Computed values

| crystal | symmetry | system | method | remark | result |
|---|---|---|---|---|---|
| Co4Sb2Sc | #136 | point defect Lu_Sc, substitution level 1/4 | r2SCAN | - | substitution energy E_sub -0.11 eV |
| rhombohedral N3Na | - | (11-20) facet, film 10.9 angstroms in thickness | LDA | doubtful: it includes the strain energy of another functional's geometry | surface energy 0.26 J m⁻² |